Calculated properties

formula; symmetry; theory; bare plasma frequency ωpl [eV]; Fermi-surface rms average of vF [×10⁵ m/s]; ρλ [×10⁻¹⁶ Ω m²]; smallest intraband plasma frequency [eV]; maximum plasma energy ħω_p [eV]; ρ0λ along the best axis [×10⁻¹⁶ Ω m²]
CaY3Mn4Si4; P4mm; DFT-r2SCAN; 1.17; 1.41; 56.8; 0.77; 1.33; 46.9
hexagonal Ti₆In₂S; P6̄2m; DFT-r2SCAN; 1.93; 2.01; 29.2; 1.41; 2.68; 16.0